Simulation summary

Formula & Symmetry & Method & Mean atomic volume [Å³ per atom] \\
\hline
HfPd2 & Fmmm & TM & 16.5 \\
orthorhombic CaZn₂AlGa & F222 & LDA & 17.8 \\